DFT results

Q: What does rev-vdW-DF2//r²SCAN+rVV10 give for bis(ethylcyclopentadienyl)ruthenium adsorbed on a full inhibitor layer of hexafluoroacetylacetone (enol) (bound by Hhfac + NH2* → C5HO2F6* + NH3; 1.7 per nm²), less one molecule per cell, on non-crystalline Si3N4 with 4.3 surface NH2 and 4.3 surface NH per square nanometer (1.16 nm² cell) (remark: not checked against measurements; one patch of a glass that a learned potential made; the slab has a lower form)?
A: The non-dissociative adsorption energy (negative if bound) is -1.08 eV.

Q: What does r²SCAN+rVV10 give for SiH2I2 adsorbed on a full inhibitor layer of (dimethylamino)trimethylsilane (bound by SiMe3(NMe2) → SiC5H14N* + ½ H2; 2.0 per nm²), less one molecule per cell, on bare W(110) (1.48 nm² cell) (remark: not checked against measurements)?
A: The non-dissociative adsorption energy (negative if bound) is -3.59 eV.

Task: estimate the ωB97M-V//r²SCAN+rVV10 result for bis(2,4-dimethylpentadienyl)ruthenium adsorbed on a full inhibitor layer of bis(dimethylamino)dimethylsilane (bound by SiMe2(NMe2)2 + H* → SiC4H12N* + C2H7N; 0.7 per nm²) on SiOCH model surface of methylated a-SiO2 (2.8 Si-CH3/nm², 1.4 OH/nm²) (1.45 nm² cell) (remark: not checked against measurements; one patch of a glass that a learned potential made; the slab may have a lower form).
Answer: non-dissociative adsorption energy (negative if bound) -0.83 eV

Q: What does rev-vdW-DF2//r²SCAN+rVV10 give for MoCl5 adsorbed on a full inhibitor layer of butylphosphonic acid (bound by BuPO3H2 + OH* → PC4H10O3* + H2O; 5.4 per nm²), less one molecule per cell, on amorphous Al2O3 film surface with an areal OH density of 7.2/nm² (1.11 nm² cell) (remark: not checked against measurements; includes a rearrangement of the surface; one patch of a glass that a learned potential made; the reference layer relaxed to a lower form; the slab has a lower form)?
A: The non-dissociative adsorption energy (negative if bound) is -1.21 eV.

Task: estimate the optB88-vdW//r²SCAN+rVV10 result for 1,2-ethanedithiol adsorbed on bare Ru(0001) (1.01 nm² cell) (remark: not checked against measurements).
Answer: non-dissociative adsorption energy (negative if bound) -2.36 eV